When the recoil ejection of H from the surface of Si(111), with one H on each top Si atom, then modified (added H: 3.5 per nm²) (kick along the outward normal to the H atom, which has 1 H-Si bond to the surface and is outermost, 1.15 nm² cell at 0 K, one trajectory after a recoil of 4.112 eV) is calculated with r²SCAN molecular dynamics, the potential energy change at 1.98 fs is 0.81 eV, the potential energy change at 4.35 fs is 2.10 eV, the potential energy change at 7.54 fs is 2.99 eV, the potential energy change at 11.76 fs is 3.39 eV and the potential energy change at 18.93 fs is 3.65 eV. When the recoil ejection of MoCl from the surface of initially clean Mo(100) with 2.5 Cl atoms added per nm² (single trajectory, E_recoil = 8.093 eV, whole-group kick of MoCl (shared ligands counted) outward along the surface normal, 9 Mo-Mo + 1 Cl-Mo anchoring bonds, Mo depth 2.12 Å below the highest atom, 0.79 nm² cell at 0 K) is calculated with r²SCAN molecular dynamics, the potential energy change at 15.98 fs is 1.32 eV, the potential energy change at 33.83 fs is 2.96 eV, the potential energy change at 54.13 fs is 4.15 eV, the potential energy change at 77.26 fs is 5.07 eV, the potential energy change at 102.59 fs is 5.76 eV and the potential energy change at 137.41 fs is 6.28 eV.